DFT results

- ZnCu3F8 in Cm, no. 8, Sb at the Cu position (site 2 of 3), 1 of 9 replaced: PBEsol (remark: doubtful) spin polarization near the Fermi level -78.26 %, total spin magnetic moment of the cell 7 μ_B
- (100)-oriented Ni2PtRh surface in I-4m2, no. 119, 3.6 Å thick: optB88-vdW (remark: doubtful) spin polarization near the Fermi level -40.29 %
- Ba2MgSbO6 in Fm-3m, Mn substituting for Sb, 1 in 4: r²SCAN spin polarization near the Fermi level -67.58 %, total spin magnetic moment of the cell 1.998 μ_B, highest spin moment of any atom 2.088 μ_B
- Co5Hf in F-43m, no. 216, neutral Co vacancy defect (16-fold site), supercell of 24 atoms: HISS (remark: doubtful: the run may have ended in a false, metastable or unconverged electronic or spin state) spin polarization near the Fermi level 6.56 %, total spin magnetic moment of the cell 29.05 μ_B, highest spin moment of any atom 1.959 μ_B
- D019 InNi3, W at the In position, 1 of 6 replaced: HSE06 spin polarization near the Fermi level -10.33 %, total spin magnetic moment of the cell 8.562 μ_B, highest spin moment of any atom 0.716 μ_B
- infinite-layer CuCaO2, Ni at the Cu position, 1 of 8 replaced: r²SCAN (remark: doubtful) spin polarization near the Fermi level -19.49 %, total spin magnetic moment of the cell 0.976 μ_B, highest spin moment of any atom 0.512 μ_B
- Mn2BaPAs in I4mm, no. 107, Te at the As position, 1 of 5 replaced: r²SCAN spin polarization near the Fermi level -30.12 %, total spin magnetic moment of the cell 44.61 μ_B, highest spin moment of any atom 4.117 μ_B
- CoCu2SiO5 in C2/m, no. 12, In at the Co position, 1 of 4 replaced: PBEsol (remark: doubtful: the cells may be in different spin or electronic states, so their differences needn't come from the stated change) spin polarization near the Fermi level -48.84 %, total spin magnetic moment of the cell 11.99 μ_B